{"formula": "Ni₂Ge₃O₈", "sg": "C2/m, No. 12", "xc": "LDA+U", "spin-spiral wave vector magnitude q from the generalized Bloch theorem [° per nm]": 221}